DFT results

Formula; Symmetry; Method; Result
Mg2Ir2In; P4/mbm; r2SCAN; "5d-projected electron count per Ir site in the occupied bands 8.4; DOS-weighted average of E − EF over occupied Ir 5d states -2.93 eV; 5s-projected electron count per In site in the occupied bands 1.3; DOS-weighted average of E − EF over occupied In 5s states -6.88 eV; 5p-projected electron count per In site in the occupied bands 2.5; DOS-weighted average of E − EF over occupied In 5p states -3.91 eV"
Sn2VTa5; P-4m2; r2SCAN; "5d-projected electron count per Ta site in the occupied bands 4.1; DOS-weighted average of E − EF over occupied Ta 5d states -1.99 eV; 3d-projected electron count per V site in the occupied bands 3.9; DOS-weighted average of E − EF over occupied V 3d states -1.42 eV; 5s-projected electron count per Sn site in the occupied bands 1.2; DOS-weighted average of E − EF over occupied Sn 5s states -8.66 eV"
RbPu2Cl5; I4/mcm; r2SCAN+U; "4p-projected electron count per Rb site in the occupied bands 6.0; occupied Rb 4p band centre relative to the VBM -13.07 eV; 6d-projected electron count per Pu site in the occupied bands 1.1; occupied Pu 6d band centre relative to the VBM -5.89 eV; 5f-projected electron count per Pu site in the occupied bands 5.9; occupied Pu 5f band centre relative to the VBM -0.71 eV"
Ga3AsTe3; Cm; r2SCAN+rVV10; "4s-projected electron count per Ga site in the occupied bands 1.1; DOS-weighted average of E − EF over occupied Ga 4s states -7.77 eV; 4p-projected electron count per Ga site in the occupied bands 1.9; 4s-projected electron count per As site in the occupied bands 1.5; DOS-weighted average of E − EF over occupied As 4s states -11.89 eV; 4p-projected electron count per As site in the occupied bands 3.6"